- near-interface oxygen vacancy in a-SiO2/a-InGaZnO4, structural model 2, 2.1 Å into the amorphous InGaZnO4 from interface 2, at a site bonded to 1 Ga + 2 In + 1 Zn: TASK (remark: one site in one model; one charge is only metastable; the glass itself may hold the carrier; not converged with the cell's size; a lower structure may be missing; the same calculation in HSE06 missed its lab check) thermodynamic transition level ε(+2/0) relative to the valence band maximum of amorphous InGaZnO4 2.71 eV
- an O vacancy with added 2 H near the interface of amorphous Al2O3 on amorphous InGaZnO4, 1.2 Å into the amorphous Al2O3 from interface 1: HSE06 (remark: one site in one model; the passivant doesn't stay bonded at the defect; includes a wider rearrangement of the stack; an unsure charge correction; its depth differs with its charge; this method missed its lab check) thermodynamic transition level ε(+4/+2) relative to the valence band maximum of amorphous InGaZnO4 2.62 eV